Simulation summary

Calculations on hcp Al with LDA yield a total DOS at the Fermi energy of 0.415 states/eV per atom and an energy relative to fcc of 34.98 meV/atom.

With WC, we obtain for NiSi2 in I4/mmm, tetragonal a total DOS at the Fermi energy of 0.565 states/eV per atom and a mean carrier speed at the Fermi energy of 6.322 10⁵ m/s.

Calculations on L12 TaCo3 in Pm-3m (at 5 GPa) with r2SCAN yield a total DOS at the Fermi energy of 0.626 states/eV per atom and a mean carrier speed at the Fermi energy of 3.264 10⁵ m/s.

Calculations on Pd3Zn3Al2 in Pmm2, orthorhombic (12 GPa) with LAK yield a total DOS at the Fermi energy of 0.258 states/eV per atom.

Calculations on PtTe2 in P-3m1, trigonal with rev-vdW-DF2 yield a total DOS at the Fermi energy of 0.467 states/eV per atom and a mean carrier speed at the Fermi energy of 5.300 10⁵ m/s.

Calculations on PtNiSi in P6_3/mmc, hexagonal (10 GPa) with r2SCAN yield a total DOS at the Fermi energy of 0.455 states/eV per atom.

Calculations on LaYPt4Ga4 in P4mm, tetragonal with PBE (remark: doubtful) yield a total DOS at the Fermi energy of 0.642 states/eV per atom.

Calculations on Pt5NiGe2Si2 in Cm, monoclinic ((001)-plane biaxial strain: -3%) with LDA yield a total DOS at the Fermi energy of 0.315 states/eV per atom and an average in-plane stress (tensile positive) of -9.021 GPa.

With PBE+D3(BJ), we obtain for SnSTe in R3m, rhombohedral a total DOS at the Fermi energy of 0.624 states/eV per atom and a mean carrier speed at the Fermi energy of 6.472 10⁵ m/s.

With PBEsol, we obtain for Ta2MoCd in Fm-3m, cubic (remark: doubtful) a total DOS at the Fermi energy of 0.202 states/eV per atom.

With PBEsol, we obtain for MgFeO2 in R-3m a total DOS at the Fermi energy of 0.440 states/eV per atom, a mean carrier speed at the Fermi energy of 2.465 10⁵ m/s, a spin polarization near the Fermi level of -100 % and a largest local magnetic moment (spin contribution) of 3.390 μB.

With r²SCAN+rVV10, we obtain for Mn2AsBr in P3m1, trigonal (2 GPa) a total DOS at the Fermi energy of 0.303 states/eV per atom, a mean carrier speed at the Fermi energy of 2.032 10⁵ m/s and a largest local magnetic moment (spin contribution) of 3.947 μB.